Calculated properties

DFT (r2SCAN) run on additional H2O unit in noncrystalline InGaZnO₄ (present as the molecule or as two hydroxyl species), charge 0, as two hydroxyls, with O bonded to Zn at 2.09 Å, In at 2.16 Å, In at 2.56 Å, and O bonded to In at 2.16 Å, In at 2.18 Å (remark: a learned potential made the glass) finished: highest harmonic wavenumber of the defect with the host atoms frozen = 3458 cm⁻¹, average Bader charge of those O atoms = -1.29 e